We ran HSE06 on an adatom of K on free-standing monolayer 1T-HfSe2 (remark: depends on the cell's size; not checked against measurements) and found that its binding energy of the free neutral atom to the sheet (positive if bound) is 2.36 eV. When interstitial Ru inside the layer in free-standing monolayer 2H-WS2 is calculated with r2SCAN+rVV10 (remark: the same atoms are lower as another defect; not checked against measurements), the binding energy of the free neutral atom to the sheet (positive if bound) is 0.89 eV. We ran r2SCAN+rVV10 on Pt adatom on free-standing monolayer GaS (remark: not checked against measurements) and found that its binding energy of the free neutral atom to the sheet (positive if bound) is 3.68 eV.